Fe₂VSe₄ (Cm) | r2SCAN | electrons per atom (filled shells, Fe 3d): 6.3 | band centre from the valence band top (filled shells, Fe 3d): -4.07 eV | electrons per atom (filled shells, V 3d): 3.8 | band centre from the valence band top (filled shells, V 3d): -1.86 eV | electrons per atom (filled shells, Se 4p): 4.7 | band centre from the valence band top (filled shells, Se 4p): -3.44 eV
La2Cu3InSn4 (P-4m2) | r2SCAN | electrons per atom (filled shells, In 5s): 1.0 | band centre from the Fermi level (filled shells, In 5s): -7.04 eV | electrons per atom (filled shells, In 5p): 2.1 | band centre from the Fermi level (filled shells, In 5p): -4.31 eV | electrons per atom (filled shells, Sn 5s): 1.4 | band centre from the Fermi level (filled shells, Sn 5s): -7.95 eV
ScTaFeRu (F-43m) | r2SCAN | electrons per atom (filled shells, Sc 3d): 1.9 | band centre from the Fermi level (filled shells, Sc 3d): -2.46 eV | electrons per atom (filled shells, Ta 5d): 3.9 | band centre from the Fermi level (filled shells, Ta 5d): -2.75 eV | electrons per atom (filled shells, Fe 3d): 6.9 | band centre from the Fermi level (filled shells, Fe 3d): -1.63 eV
LaTiAsO2 (Cmcm) | r2SCAN | electrons per atom (filled shells, As 4s): 1.6 | band centre from the Fermi level (filled shells, As 4s): -10.69 eV | electrons per atom (filled shells, As 4p): 3.8 | band centre from the Fermi level (filled shells, As 4p): -2.46 eV | electrons per atom (filled shells, O 2p): 4.8 | band centre from the Fermi level (filled shells, O 2p): -3.97 eV
C₆H₁₇Cl₂N₃O₅Pt (P-1) | r2SCAN+rVV10 | electrons per atom (filled shells, N 2p): 3.9 | band centre from the valence band top (filled shells, N 2p): -5.87 eV | electrons per atom (filled shells, H 1s): 0.6 | band centre from the valence band top (filled shells, H 1s): -5.56 eV | electrons per atom (filled shells, Pt 5d): 7.9 | band centre from the valence band top (filled shells, Pt 5d): -3.52 eV
Mn2V3Te8 (C2/m) | r2SCAN+rVV10 | electrons per atom (filled shells, Te 5p): 4.5 | band centre from the Fermi level (filled shells, Te 5p): -2.80 eV
LiSr₃PtO₆ (R-3c) | r2SCAN | electrons per atom (filled shells, Pt 5d): 7.3 | band centre from the Fermi level (filled shells, Pt 5d): -4.48 eV | electrons per atom (filled shells, O 2p): 5.1 | band centre from the Fermi level (filled shells, O 2p): -2.37 eV
V₂O₃ (P2₁/c) | r2SCAN+U | electrons per atom (filled shells, V 3d): 3.1 | band centre from the valence band top (filled shells, V 3d): -2.62 eV | electrons per atom (filled shells, O 2p): 5.0 | band centre from the valence band top (filled shells, O 2p): -4.77 eV